DFT results

K2AgI3 (P-3m1) by DFT (PBEsol) => static dielectric constant 8.6